Calculated properties

Within r²SCAN+rVV10, 2H-phase MoTe2 (P63/mmc) with 2.08% N-for-Te substitution (dopant concentration 5.4×10²⁰ cm⁻³) (bulk layered crystal, periodic array of neutral dopants, at the undoped r2SCAN+rVV10 lattice, site symmetry 3m) (remark: not checked against measurements) is found to have an average N nearest-neighbor distance of 1.991 Å, a N off-center displacement of 0.99 Å, a net magnetic moment per dopant of 0.63 Bohr magnetons and a mean NN distance dNN of the replaced atom (undoped host) of 2.722 Å.